Simulation summary

r²SCAN+U predicts that Zn2CoSbO6 (space group R3, No. 146) has a formation energy of -1.53 eV/atom.
r2SCAN gives BaZnGe (space group P63/mmc) a formation energy of -0.60 eV/atom.
r2SCAN predicts that RbHgCl3 (space group P63/mmc) has a formation energy of -1.36 eV/atom.
r2SCAN gives LuNi3Ga2 (space group P6/mmm, No. 191) a formation energy of -0.54 eV/atom.